With optB88-vdW, we obtain for the Sc₂SbSe (001) surface in No. 62 (6.7 Å film) an E_vac − EF of 2.4 eV. With DFT-PBEsol, we obtain for Au substituting for Hg in AgCuHgSiSe4 in I-4 (1 in 4) a calculated energy gap between occupied and unoccupied states of 0.000 eV. Calculations on ordered Ti₄Al₁.₅Ga₁.₅ in No. 12 with SevenNet-0 (machine-learned potential) yield a transverse acoustic velocity vT in polycrystalline form of 2.900 km/s and an elastic Debye temperature θD of 380.8 K. Calculations on BaMgGa₄ in No. 191 with SOGGA11 yield a V/N of 25 Å³/atom. Calculations on the Hf₂Co₂In (100) surface in No. 127 (7.1 Å film) with DFT-PBEsol yield an electronic density of states near the Fermi level (within about 0.2 eV) of 0.798 states/eV per atom. Calculations on F substituting for O (site 3 of 5) in Gd3TaO7 in C2221 (1 in 28) with DFT-PBEsol yield a total magnetization of the cell of 83 Bohr magnetons and a maximum spin magnetic moment on a single atom of 6.806 Bohr magnetons. Calculations on a thin (0001)-oriented layer of Rh₂Co (about 13 Å thick ({111} on the underlying cubic axes), with Ir for the outermost Rh) with DFT (LDA) yield a magnetization M of 0.6 μB per atom. With DFT (r2SCAN), we obtain for TiVRhGa in F-43m a calculated Eg of 0.2 eV.